Computed values

## ordered PbS0.25Se0.25Te0.5 (space group C2/m, no. 12)
SevenNet-0 (machine-learned potential) results
heat of formation: -0.49 eV atom⁻¹